{"compound": "orthorhombic La2Ni3RhGe4", "space_group": "C222", "method": "r2SCAN+SOC", "electronic density of states near the Fermi level (within about 0.4 eV) [states/eV per atom]": 0.584}